- Sb_Si defect 2.5 Å beneath the Ni/Si-terminated (111) surface of NiSi, c > a > b cell setting: BEEF-vdW on rescaled rev-vdW-DF2 geometries (remark: the same calculation in rev-vdW-DF2 missed its lab check on pure metals) E<sub>form</sub>(Sb_Si) with respect to SbH<sub>3</sub>(g) − 3/2 H<sub>2</sub>(g) and solid Si -0.01 eV, E<sub>seg</sub> (vs. equivalent site 4.9 Å deep, negative when this site is preferred) -0.08 eV
- hafnium replacing one host atom in the outermost plane of the rhodium (111) surface: RPBE on rescaled rev-vdW-DF2 geometries (remark: the same calculation in rev-vdW-DF2 missed its lab check on pure metals) substitutional energy of Hf at the Rh site (μ_Hf and μ_Rh from the pure solids) -2.44 eV, E<sub>seg</sub> (vs. equivalent site 4.3 Å deep, negative when this site is preferred) -0.08 eV
- manganese replacing one host atom in the outermost plane of the molybdenum (110) surface: r2SCAN+rVV10 on rescaled rev-vdW-DF2 geometries (remark: the same calculation in rev-vdW-DF2 missed its lab check on pure metals) substitutional defect formation energy E<sub>f</sub> (μ_Mn from the isolated atom, μ_Mo from the elemental solid) -3.69 eV, E<sub>seg</sub> (vs. equivalent site 4.4 Å deep, negative when this site is preferred) -0.63 eV
- P substituting for one Si atom at a depth of 2.5 Å in Si-terminated tetragonal MoSi<sub>2</sub>(112): r2SCAN+rVV10 on rescaled rev-vdW-DF2 geometries (remark: the same calculation in rev-vdW-DF2 missed its lab check on pure metals) E<sub>form</sub>(P_Si) with respect to PH<sub>3</sub>(g) − 3/2 H<sub>2</sub>(g) and solid Si -0.06 eV, E<sub>seg</sub> (vs. equivalent site 4.4 Å deep, negative when this site is preferred) 0.01 eV
- Si-terminated NiSi<sub>2</sub>(111) with one Si atom in the surface plane replaced by W, tungsten relaxes away from the ideal site: rev-vdW-DF2 (remark: this method missed its lab check on pure metals) substitutional energy of W at the Si site (μ_W and μ_Si from the pure solids) 1.16 eV, E<sub>seg</sub> (vs. equivalent site 4.6 Å deep, negative when this site is preferred) -0.35 eV
- single F-for-Al substitution in the surface plane of IrAl(110) with mixed Al/Ir termination, fluorine relaxes away from the ideal site: RPBE on rescaled rev-vdW-DF2 geometries (remark: the same calculation in rev-vdW-DF2 missed its lab check on pure metals) substitution energy ΔE<sub>sub</sub> (F source: HF gas minus 0.5 H<sub>2</sub>, Al sink: solid Al) 2.47 eV, E<sub>seg</sub> (vs. equivalent site 4.4 Å deep, negative when this site is preferred) -3.62 eV
- Rh_Ti in TiSi<sub>2</sub>(111) (C54 phase, Si-terminated, site depth 1.0 Å), axes chosen so that a < b < c: RPBE on rescaled rev-vdW-DF2 geometries (remark: the same calculation in rev-vdW-DF2 missed its lab check on pure metals; the clean surface is partly reconstructed) substitutional energy of Rh at the Ti site (μ_Rh and μ_Ti from the pure solids) -0.29 eV, E<sub>seg</sub> (vs. equivalent site 4.7 Å deep, negative when this site is preferred) -0.99 eV
- substitutional Br at a site 0.3 Å below the Ru(10-11) surface, bromine relaxes away from the ideal site: r2SCAN+rVV10 on rescaled rev-vdW-DF2 geometries (remark: the same calculation in rev-vdW-DF2 missed its lab check on pure metals) substitution energy ΔE<sub>sub</sub> (Br source: HBr gas minus 0.5 H<sub>2</sub>, Ru sink: solid Ru) -0.91 eV, E<sub>seg</sub> (vs. equivalent site 4.4 Å deep, negative when this site is preferred) -5.45 eV